Simulation summary

Calculations on hexagonal InFeO3 (No. 194) with DFT-HSE06 (remark: not the ground state) yield a frequency of the lowest Γ-point optical mode (negative values denote imaginary frequencies) of 80.39 cm⁻¹.
With DFT-HSE06, we obtain for LuIn2S4 (No. 74) a DOS near EF (about ±0.4 eV) of 0.271 states/eV per atom.
Calculations on Rb2Sc2F4Br3Cl (No. 107) ((001) biaxial strain, ε = -4.5%) with DFT-r2SCAN yield a frequency of the lowest Γ-point optical mode (negative values denote imaginary frequencies) of -127.4 cm⁻¹, a relative permittivity εr (electronic contribution, averaged over directions) of 2.840, a mean long-wavelength refractive index of 1.685 and an optical birefringence (extraordinary minus ordinary) of 0.162.
Calculations on ZnCdAl2Br8 (P1) with rVV10 yield a volume of 31 Å3/atom.
Calculations on CsIrSe2 (R3m) with DFT-PBEsol yield a frequency of the lowest Γ-point optical mode (negative values denote imaginary frequencies) of 62.66 cm⁻¹.
With DFT-PBEsol, we obtain for Ga4Se3S5 (P1) (+1.2% biaxial strain in the (001) plane) a frequency of the lowest Γ-point optical mode (negative values denote imaginary frequencies) of 50.32 cm⁻¹.
Calculations on NbVO5 (No. 129) (at 9 gigapascals) with DFT-PBEsol (remark: without LO-TO splitting) yield a highest-frequency Γ mode without LO–TO splitting of 1021 cm⁻¹.
Calculations on chalcopyrite silver aluminium telluride with DFT-HSE06 yield a calculated band gap Eg of 2.1 eV. Experiment gives AgAlTe2 (I-42d) a band gap of 2.35 eV (chalcopyrite).